We ran r2SCAN+rVV10 on the reaction AsH* → As* + H* (decomposition of an adsorbed fragment; the group's H moves to a surface Ge atom that is three or more bonds from its site) bridging neighbouring atoms of two dimers in one row (Ge and Ge) on otherwise bare Ge(001)-(2×1) (2.56 nm² cell) (remark: its electronic state is in doubt; other bonds change too; the surface rearranged as it relaxed) and found that its TS distance between the H and Ge atoms that become bonded is 1.88 Å, its R(As-H) in the transition-state geometry, bond broken is 1.92 Å and its minimum possible magnitude of the imaginary frequency at the saddle point is 903 cm⁻¹.